1. MgZnO2, Pmc2₁ phase, with 12.5% of Zn replaced by Nb (2.6 × 10^21 cm^-3), ordered alloy, periodic array of neutral dopants, at the undoped r2SCAN lattice, a competing form, site symmetry m: r2SCAN (remark: not checked against measurements) energy relative to the preferred form with site symmetry m 0.24 eV, mean Nb nearest-neighbour bond length 2.063 angstrom, shortest distance from Nb to an atom in its first coordination shell 2.020 angstrom, longest Nb nearest-neighbor bond length 2.175 angstrom, off-site displacement of the niobium atom 0.34 angstrom, supercell magnetic moment per dopant atom 2.06 Bohr magnetons
2. AlN (P63mc) with Se on 1.39% of the N sites (6.7×10²⁰ cm⁻³), periodic array of neutral dopants, at the undoped r2SCAN lattice, a competing form, site symmetry 3m: r2SCAN (remark: not checked against measurements) energy relative to the preferred form with site symmetry m 0.47 eV, mean Se nearest-neighbour bond length 2.310 angstrom, shortest distance from Se to an atom in its first coordination shell 2.304 angstrom, longest Se nearest-neighbor bond length 2.330 angstrom, off-site displacement of the selenium atom 0.03 angstrom, supercell magnetic moment per dopant atom 0.78 Bohr magnetons